Calculated properties

| Crystal | Space group | Theory | Remark | Result |
|---|---|---|---|---|
| Ta2Ni3Zn | P6_3/mmc, no. 194 | SevenNet-0 (machine-learned potential) | - | single-crystal elastic constant C44 11.76 GPa; Poisson's ratio (Hill) 0.423; polycrystalline P-wave velocity 4.223 km s⁻¹; transverse elastic wave velocity in the polycrystal 1.542 km s⁻¹; Θ_D (elastic) 219.2 K |
| Nb4WMo5 | P4/mmm, no. 123 | SevenNet-0 (machine-learned potential) | - | single-crystal elastic constant C44 24.87 GPa; Poisson's ratio (Hill) 0.435; polycrystalline P-wave velocity 5.126 km s⁻¹; transverse elastic wave velocity in the polycrystal 1.736 km s⁻¹; Θ_D (elastic) 229.2 K |
| ScPt5Zn4 | P4/mmm, no. 123 | PET-OMat-S (machine-learned potential) | - | single-crystal elastic constant C44 79.71 GPa; Poisson's ratio (Hill) 0.341; polycrystalline P-wave velocity 4.154 km s⁻¹; transverse elastic wave velocity in the polycrystal 2.041 km s⁻¹; Θ_D (elastic) 275.6 K |
| YRhAl5 | P4/mmm, no. 123 | PET-OMat-S (machine-learned potential) | - | single-crystal elastic constant C44 67.07 GPa; Poisson's ratio (Hill) 0.209 |
| ZrMnCu4 | F-43m, no. 216 | DFT (r2SCAN) | - | single-crystal elastic constant C44 72.10 GPa; largest normal-mode wavenumber at the simulation cell's Brillouin-zone center 326.1 cm-1; maximum spin magnetic moment on a single atom 4.168 Bohr magnetons; orbital magnetic moment of the most magnetic element 0.007 Bohr magnetons; Poisson's ratio (Hill) 0.294; polycrystalline P-wave velocity 5.321 km s⁻¹ |
| Zr6CuGe2 | P-62m, no. 189 | PET-OMat-S (machine-learned potential) | - | single-crystal elastic constant C44 65.25 GPa; largest normal-mode wavenumber at the simulation cell's Brillouin-zone center 228.9 cm-1; Poisson's ratio (Hill) 0.289; polycrystalline P-wave velocity 5.120 km s⁻¹; transverse elastic wave velocity in the polycrystal 2.787 km s⁻¹; Θ_D (elastic) 340.9 K |
| AuAlTe2 | I-42d, no. 122 | DFT (LDA) | - | single-crystal elastic constant C44 24.90 GPa; Poisson's ratio (Hill) 0.367; polycrystalline P-wave velocity 3.570 km s⁻¹; transverse elastic wave velocity in the polycrystal 1.638 km s⁻¹; Θ_D (elastic) 178.8 K |
| Mg4VO5 | I4/m, no. 87 | DFT-PBEsol | not the ground state | single-crystal elastic constant C44 115.8 GPa; maximum spin magnetic moment on a single atom 2.276 Bohr magnetons; Poisson's ratio (Hill) 0.213; polycrystalline P-wave velocity 8.990 km s⁻¹; transverse elastic wave velocity in the polycrystal 5.431 km s⁻¹; Θ_D (elastic) 845.6 K |
| Ba6NiAu | P-31c | MACE-MPA-0 (machine-learned potential) | - | single-crystal elastic constant C44 6.93 GPa; Poisson's ratio (Hill) 0.264; polycrystalline P-wave velocity 2.223 km s⁻¹; transverse elastic wave velocity in the polycrystal 1.259 km s⁻¹; Θ_D (elastic) 112.4 K |
| BaIr4Si4 | I4/m | SevenNet-l3i5 (machine-learned potential) | - | single-crystal elastic constant C44 56.55 GPa; Poisson's ratio (Hill) 0.362; polycrystalline P-wave velocity 4.432 km s⁻¹; transverse elastic wave velocity in the polycrystal 2.059 km s⁻¹; Θ_D (elastic) 264.3 K |
| TiMoSi | P-62m | PET-OMat-S (machine-learned potential) | - | single-crystal elastic constant C44 90.19 GPa; Poisson's ratio (Hill) 0.304; polycrystalline P-wave velocity 6.864 km s⁻¹; transverse elastic wave velocity in the polycrystal 3.645 km s⁻¹; Θ_D (elastic) 489.9 K |
| CsSr2O6I | R3, no. 146 | DFT (r2SCAN) | - | single-crystal elastic constant C44 20.35 GPa; Poisson's ratio (Hill) 0.348; polycrystalline P-wave velocity 4.365 km s⁻¹; transverse elastic wave velocity in the polycrystal 2.110 km s⁻¹; Θ_D (elastic) 269.1 K |